DFT results

## Pt2Pd3Mo2 [C2/m]
DFT (r2SCAN) results
colour CIELAB (L*): 85
colour CIELAB (a*): 0.00
colour CIELAB (b*): 0.00
colour CIELAB (C*): 0.00

## AuIr5Sc6 [Cmmm]
DFT (r2SCAN) results
states at the Fermi level: 0.39 per eV per atom

## Tl7SbH12 [Pm]
DFT (r2SCAN) results
mean Bader charge (Tl): 0.10 e
mean Bader charge (Sb): -0.58 e
mean Bader charge (H): -0.01 e

## tantalum phosphide (TaP) [P-6m2]
DFT (r2SCAN) results
reflectance (450 nm): 45 %
reflectance (550 nm): 48 %
reflectance (633 nm): 50 %
reflectance (650 nm): 51 %

## MoO9HS2 [P2_1/c]
r²SCAN+U+rVV10 shifted to the HSE06 gap results
onset of direct absorption at 1 per μm: 3.48 eV
theoretical onset above band gap: 0.01 eV
onset of direct absorption at 10 per μm: 4.40 eV
direct absorption at 589 nm: 0.00 per μm
efficiency of an ideal solar cell 0.5 μm thick by direct absorption: 0.8 %

## MoNb4Ta5 [P4/mmm]
DFT (r2SCAN) results
permittivity at 633 nm (ε1): -2.8
permittivity at 633 nm (ε2): 14

## SnPbKBr6 [P-31c]
r²SCAN+rVV10 results
field gradient Vzz (Sn): -0.148 ×10²¹ V/m²
field gradient's asymmetry (Sn): 0.00
field gradient Vzz (Br): 21.5 ×10²¹ V/m²
field gradient's asymmetry (Br): 0.85
quadrupole coupling size (Br): 161 MHz
highest NQR line (Br): 89.6 MHz

## Zn3CaBa [Cmcm]
DFT (r2SCAN) results
volume: 27.6 Å³/atom

## C14H10CuO4 [P2_1/c]
r²SCAN+rVV10 results
electrons per atom (filled shells, Cu 3d): 9.2
band centre from the valence band top (filled shells, Cu 3d): -2.49 eV
electrons per atom (filled shells, H 1s): 0.7
band centre from the valence band top (filled shells, H 1s): -5.99 eV
electrons per atom (filled shells, C 2p): 2.7
band centre from the valence band top (filled shells, C 2p): -5.64 eV

## Ag2MgGe [P4/mmm]
DFT (r2SCAN) results
interband ε2 (3 eV): 9.2
interband ε2 (5 eV): 4.5

## MnSnCl4 [Pmn21]
r²SCAN+U+rVV10 results
net moment: 0.00 μB/atom

## PdTeSe4 [C2/m]
r²SCAN+rVV10 results
reflectance (450 nm): 59 %
reflectance (550 nm): 57 %
reflectance (633 nm): 52 %
reflectance (650 nm): 53 %

## InRu4Sb12 [Im-3]
DFT (r2SCAN) results
mean Bader basin volume (Ru): 19.5 Å³
mean Bader basin volume (In): 24.9 Å³
mean Bader basin volume (Sb): 25.6 Å³

## RuMnSrGe2 [I-4m2]
r²SCAN + spin-orbit coupling results
magnetic anisotropy constant: 1.16 MJ/m³
magnetic anisotropy energy: 0.70 meV per magnetic atom
magnetic anisotropy field: 8.3 T
magnetic hardness parameter: 3.45
bound on the energy product: 25 kJ/m³
spin magnetisation: 0.35 T

## Ga2Au8Mg [P-1]
DFT (r2SCAN) results
quadrupole coupling size (Ga): 10.2 MHz
highest NQR line (Ga): 5.52 MHz

## Nb2SrKO6F [Immm]
DFT (r2SCAN) results
mean Bader basin volume (K): 20.6 Å³
mean Bader basin volume (Sr): 15.4 Å³
mean Bader basin volume (Nb): 9.6 Å³
mean Bader basin volume (O): 16.0 Å³
mean Bader basin volume (F): 11.4 Å³

## SnCrBeF6 [P1]
r²SCAN+U+rVV10 results
energy of formation: -2.84 eV/atom

## CrNi2Ir [I-4m2]
DFT (r2SCAN) results
electrons per atom (filled shells, Cr 3d): 5.1
band centre from the Fermi level (filled shells, Cr 3d): -2.36 eV
electrons per atom (filled shells, Ni 3d): 8.8
band centre from the Fermi level (filled shells, Ni 3d): -2.04 eV
electrons per atom (filled shells, Ir 5d): 8.0
band centre from the Fermi level (filled shells, Ir 5d): -3.53 eV

## CoGaSn [F-43m]
DFT (r2SCAN) results
permittivity at 633 nm (ε1): 3.7
permittivity at 633 nm (ε2): 14

## AlK2P2S7 [C2/m]
r²SCAN+rVV10 results
nearest neighbours (P–S): 1.98 Å
nearest neighbours (Al–S): 2.37 Å
nearest neighbours (K–S): 3.18 Å

## MoTi3 [Immm]
DFT (r2SCAN) results
remark: metallic, and in good metals electrons carry most of the heat
electronic thermal conductivity by Wiedemann Franz at 300 K: 14 W/(m K)
bulk over shear modulus: 2.54
longitudinal sound speed: 5.87 km/s
transverse sound speed: 2.98 km/s
mean sound speed: 3.34 km/s
Debye temperature: 390 K
minimum lattice thermal conductivity: 1.0 W/(m K)
measured: Ti0.75Mo0.25 (alloy, bcc (β), Im-3m): Debye temperature = 320 K (calorimetric, low-temperature specific heat)

## Pr3SiN3Se2 [R-3]
DFT (r2SCAN) results
remark: 4f levels left out
energy above hull: 0.0 meV/atom
density: 5.83 g/cm³
measured: Pr3SiN3Se2 (trigonal): density = 6.047 g/cm³ (calculated from X-ray cell)

## AgV2P4O14 [P-1]
r²SCAN+U results
mean electron mass: 8.50 m_e

## C24H30Dy2O18P6 [P-1]
r²SCAN+rVV10 results
mean electron mass: 3.20 m_e